Calculated properties

Within r²SCAN, O12 Pt2 Sm5 (C2/m, #12) (remark: 4f levels left out) is found to have a density of states at the Fermi level with spin-orbit coupling of 0.39 per eV per atom. Within r²SCAN, HfFeRhSn (F-43m) is found to have a density of states at the Fermi level with spin-orbit coupling of 0.36 per eV per atom.